Within OFR2, a neutral H_i center in Zr6B2CS3 (P-1) (36-atom host supercell) is found to have an average DOS within approximately ±0.4 eV of the Fermi level of 0.329 states/eV per atom.